Simulation summary

With HSE06-D3(BJ)//r2SCAN+rVV10 with a ωB97M-V cluster correction, we obtain for the etch step (*O)SiF3 + HCl(g) → *OH + SiClF3(g) (HCl breaking the last Si-O back bond; once the site has reacted with 2 HF) on α-cristobalite SiO2(101) surface with a coverage of 4.9 F/nm² (periodic slab with a lateral area of 1.63 nm²) (remark: not checked against measurements) a reactant adsorption energy (negative if bound) of -0.25 eV, an E_rxn (non-interacting products minus non-interacting reactants) of 0.50 eV, an energy change on forming the adsorbed products from the separated reactants of 0.08 eV and an energy required to desorb the volatile reaction product of 0.42 eV.
With DFT (r2SCAN), we obtain for L12 TaRh3 (Pm-3m) a cell parameter a of 3.8649 Å. Experiment gives it a = 3.86 Å (L1_2).
Calculations on BO adsorbed on Ru/Si-terminated CsCl-type RuSi(110) with rev-vdW-DF2 (remark: this method missed its lab check) yield a formation energy taking BH3(g), H2O(g) and H2(g) as reference states of -1.72 eV.
Calculations on an O atom (bonded to 1 In and 2 Ga; 2.80 Å from the defect) at an O vacancy (charge +2; the missing O was bonded to 1 In, 1 Ga and 1 Zn; nearest metals Zn at 2.4 Å, In at 2.9 Å, Ga at 3.2 Å, Ga at 3.3 Å and Ga at 3.4 Å) in amorphous InGaZnO_x (In/Ga/Zn molar ratio 1/3/2) with HSE06 on r2SCAN geometries (remark: such values missed their lab check; a learned potential made the glass) yield a C_Q(¹⁷O) of 5.86 MHz.
Calculations on rutile TiO2 ((101) film clamped to the lattice of IrO2, space group P21/c, the ideal rutile cell's axes, single domain at 0 K and fixed strain) with DFT (PBEsol) (remark: the same calculation in r2SCAN+rVV10 missed its lab check; undoped rutile TiO2 comes out much too soft) yield an effective dielectric constant perpendicular to the film plane over a ±1 MV/cm field range of 327, an induced OOP polarization at a bias field of 1 MV/cm of 28.86 μC cm⁻² and a volumetric energy storage density (ESD) at 1 MV/cm applied across the film thickness of 10.56 J/cm³.
With r2SCAN+rVV10, we obtain for one Fe atom on free-standing graphene with a six-atom hole (one ring) (where it lands, in a periodic sheet of 66 atoms) a φ on the metal-atom side of 4.67 eV.
With RPBE//rev-vdW-DF2, we obtain for the decomposition of surface-bound NH2NH to surface-bound NH2N and hydrogen adatom on Ru(0001) an activation energy from the adsorbed reactant of 1.30 eV.
With HSE06 on r2SCAN+rVV10 geometries, we obtain for the rutile phase of TiO2 ((110) film strained 25% of the way to the lattice of RuO2, space group Cmmm) (remark: not checked against measurements; its symmetry isn't settled) a calculated band gap of 3.4 eV.
Calculations on the reaction MoCl5 → MoCl4* + Cl* at a full inhibitor layer of butylphosphonic acid (bound by BuPO3H2 + OH* → PC4H10O3* + H2O; 3.3 per nm²) on amorphous HfO2 with 6.7 OH per 100 Å² of surface (lateral cell area: 1.19 nm²) with HSE06-D3(BJ)//r2SCAN+rVV10 (remark: not checked against measurements; an unconfirmed saddle; one patch of a glass that a learned potential made) yield an ETS relative to the separated reactants of 0.30 eV, an activation barrier from the adsorbed state of 1.00 eV and a transition-state destabilization by the inhibitor (positive if raised), inhibited minus uninhibited surface at their respective best sites of 3.19 eV.
Calculations on centrosymmetric orthorhombic (Pbcn) HfO2 with Y dopants on 6.25% and Nb dopants on 6.25% of the metal sites (no applied stress, one SQS realization with cell contents Hf28Y2Nb2O64) with DFT-LDA (remark: not checked against measurements) yield a shortest axis of the pseudocubic unit cell of 4.905 Å, an intermediate pseudocubic lattice parameter of 5.145 Å and a longest edge of the pseudocubic cell of 5.632 Å.
Calculations on a Ga atom (neighbours O at 1.88, 1.89, 1.92, 2.02 and 2.30 Å; H at 1.90 Å; nearest metal Zn at 2.84 Å; 1.9 Å from the defect) at an O vacancy holding one H (charge 0; as H on metal; the missing O was bonded to 3 Ga; nearest metals Ga at 1.8 Å, Ga at 2.0 Å, Ga at 2.1 Å, Ga at 3.2 Å and Ga at 3.4 Å) in amorphous Ga-Zn-O with Ga:Zn = 5:1 with LAK on r2SCAN geometries (remark: a learned potential made the glass; it may ionize in a larger cell; this form is never the stable one in HSE06) yield a local s spin magnetization inside the PAW sphere of 0.005 electrons, a p component of the local spin magnetization in the PAW sphere of 0.006 electrons and an atomic d spin population ρd within the PAW radius of 0.001 electrons.
With harmonic transition-state theory on optB88-vdW//rev-vdW-DF2, we obtain for C2H2* → 2 CH* on Si-terminated TaSi2(10-12) (remark: the same calculation in rev-vdW-DF2 missed its lab check on barriers) a log10(k1/s⁻¹), forward step, T = 200 °C of 5.1, a log10(k1/s⁻¹), forward step, T = 300 °C of 6.6, a log10(k1/s⁻¹), forward step, T = 400 °C of 7.6, a log₁₀(k_−1/s⁻¹), reverse step, per site with θ = 1 for each reacting adsorbate, T = 300 °C of 1.9 and a log₁₀ of the surface reaction probability per collision from the gas phase at 300 °C of 0.0.